- ordered In0.25Ga0.75Sb [P3m1], In-site Cd, 1 in every 4 substituted: LDA calculated HOMO-LUMO gap 0.000 eV
- molybdite (MoO3), Mo-site Au, 25% Au substitution: HSE06 (remark: doubtful: the moment doesn't fit the electron count, so bands are partly filled on this k-mesh) calculated HOMO-LUMO gap 0.000 eV, total spin magnetic moment of the cell 1.5 Bohr magnetons, maximum atom-resolved spin moment 0.858 Bohr magnetons
- CuP2 [P2_1/c], neutral Cu antisite on the P site (5-fold site), cell size N_atoms = 24: LDA calculated HOMO-LUMO gap 0.000 eV
- In2Ga5GeP2As6 [Amm2], far pair: HSE06 calculated HOMO-LUMO gap 0.000 eV
- beta-cristobalite SiO2 [I-42d], Si-site Ir, 1 in every 16 substituted: HSE06 calculated HOMO-LUMO gap 2.839 eV, total spin magnetic moment of the cell 3 Bohr magnetons, maximum atom-resolved spin moment 1.502 Bohr magnetons
- Mo2SSe2Te [P-6m2], neutral S vacancy defect, cell size N_atoms = 36: HSE06 (remark: doubtful: the run may have ended in a false, metastable or unconverged electronic or spin state) calculated HOMO-LUMO gap 0.000 eV, total spin magnetic moment of the cell 0.500 Bohr magnetons, maximum atom-resolved spin moment 0.149 Bohr magnetons
- InGa2As3 [P1], Pb substituting for In, 1 in 6: PBEsol+D3 calculated HOMO-LUMO gap 0.000 eV
- ordered Sn0.0625Ge0.9375 [Cm]: TPSS calculated HOMO-LUMO gap 0.000 eV